First-principles data

| compound | case | theory | remark | result |
|---|---|---|---|---|
| the reaction (CH3)3CNH2* → CH3C(CH2)(CH3)NH2* + H* on Rh(111) precovered with 3.0 CH2CHCH2 per nm² | 1.01 nm² cell | harmonic transition-state theory on rev-vdW-DF2 | this method missed its lab check on clean surfaces' barriers; the layer rearranges into a higher form than its reference, and a lower one may exist; may be too fast, as any rise to the separated fragments isn't counted | log10 of the forward rate constant in s⁻¹ at 200 °C 5.0; log10 of the forward rate constant in s⁻¹ at 300 °C 6.3; log10 of the forward rate constant in s⁻¹ at 400 °C 7.2 |
| reaction cyclo[C(CHCH2)CHCHCHCH]* → cyclo[C(CCH2)CHCHCHCH]* + H* on Ru/Si-terminated CsCl-type RuSi(110) precovered with 14.4 Si per nm² | in-plane cell area 0.97 nm² | r2SCAN+rVV10//rev-vdW-DF2 | the same calculation in rev-vdW-DF2 missed its lab check on clean surfaces' barriers; the surface itself rearranges; the layer rearranges into a higher form than its reference, and a lower one may exist; the barrier may be too high, as the path starts above the reactants' lowest state | energy barrier for the surface reaction from the adsorbed initial state 1.64 eV |